Calculated properties

Crystal  Symmetry  System  Method  Phonon frequency below which 50% of the heat is carried [cm^-1]  Phonon frequency below which 90% of the heat is carried [cm^-1]
tetragonal Zr2Pt2GaBi  I-42d  at 300 kelvin  r2SCAN  43  93
I-Cu2MoS4  -  at 300 kelvin  r2SCAN+rVV10  55  128
NaFePO4  Pnma  at 300 K  r2SCAN+U  74  201
orthorhombic BaGdAgS3  Cmcm  at 300 kelvin  r2SCAN+rVV10  45  109